Computed values

InRu<sub>2</sub>Nb (Fm-3m); rev-vdW-DF2; volume: 16 Å³ per atom
PbAgBr<sub>3</sub> (Pm); r2SCAN; lowest optical phonon at the zone centre (negative if imaginary): 16.46 cm⁻¹; mean electronic relative permittivity: 4.086; long-wavelength refractive index (mean over directions): 2.021
Cu<sub>3</sub>V (Pm-3m); r2SCAN; volume: 13 Å³ per atom
LaLiTe<sub>2</sub> (R-3m); PBEsol+D3; formation energy: -1.4 eV per atom